| Crystal | Symmetry | System | measured | Theory | Remark | Work function [eV] |
|---|---|---|---|---|---|---|
| orthorhombic ordered Mg0.5Zn0.5O (010) | #65 | 11.7 Å film | - | DFT-PBEsol | - | 5.05 |
| Fe2Co | Fmmm | (010) surface, 4.0 Å film | - | DFT-PBE | - | 4.27 |
| CaAg4Bi2 | R-3m | (10-10) surface, 4.2 Å film | - | DFT-PBE | - | 3.87 |
| orthorhombic FeSb2 (010) | #58 | 6.4 Å film | - | DFT-r2SCAN | doubtful | 4.82 |
| tetragonal WGeSi (110) | #107 | 7.0 Å film | - | optB86b-vdW | - | 4.56 |
| GaSe | - | substitutional mercury impurity at the gallium site in a sheet, under -1% of biaxial strain in its plane, 25% Hg | - | r2SCAN+SOC | doubtful | 6.14 |
| monoclinic Zr4CN3 (010) | #12 | 4.9 Å film | - | DFT-PBE | - | 2.74 |
| trigonal SnGe2 (10-11) | #164 | 10.5 Å film, hydrogen-capped | - | AM05 | - | 4.02 |
| trigonal ZrTa2C3 (10-10) | #164 | 11.0 Å film | - | SCAN | - | 4.48 |
| L12 Pd3Fe | Pm-3m | (111) surface, 4.4 Å film | - | DFT-r2SCAN | - | 4.97 |
| ThCr2Si2-type BaRu2As2 (101) | - | 11.8 Å film | - | DFT-PBEsol | - | 4.26 |
| IrCoAl2 | - | (110) film, about 8 Å thick, with Ge for the outermost Al | - | DFT-PBEsol | - | 4.89 |
| tetragonal ZrAl3 (100) | - | 4.0 Å film | ZrAl3 (phase not stated): work function = 3.31 eV (1400 K, approximate) | DFT-PBE | - | 3.93 |
| tetragonal ThPd2Si2 (100) | #139 | 10.4 Å film | - | DFT-r2SCAN | - | 4.13 |
| hcp Cd | P63/mmc | (0001) surface, 11.3 Å film | Cd (P63/mmc): work function = 4.12 eV | DFT-PBEsol | doubtful: the k-mesh, or the interpolation on it, may be too coarse | 4.13 |
| CoCuTe4 | P21/c | (001) surface, 12.7 Å film | - | DFT-PBEsol | - | 4.64 |
| rhombohedral AgCuAl2 (11-20) | #160 | 7.2 Å film | - | vdW-DF | - | 4.13 |
| monoclinic MoSe2 | #11 | sheet, 2 layers | MoSe2 (phase not stated): work function = 4.3 eV (exfoliated monolayer on graphene/SiC, in ambient air, n-type, Kelvin probe microscopy) | r2SCAN+rVV10 | doubtful: the result may have an error that comes from the set-up or the analysis | 5.34 |
| orthorhombic Ta2WMo2 (010) | #69 | 6.8 Å film | - | DFT-PBE | - | 4.93 |
| hexagonal NbCu (10-10) | #194 | 6.9 Å film | - | DFT-PBEsol | - | 4.73 |
| AlAs | - | (110) film, about 10 Å thick, with N for the outermost As | - | AM05 | - | 4.67 |
| cementite-type Pd3P (010) | - | 3.7 Å film | - | DFT-PBEsol | - | 4.66 |
| VC | - | (001) film, about 8 Å thick | - | DFT-r2SCAN | - | 4.18 |
| orthorhombic ordered NbS1.5Te0.5 | #31 | sheet, 2 layers | - | PBE+D3(BJ) | doubtful | 5.73 |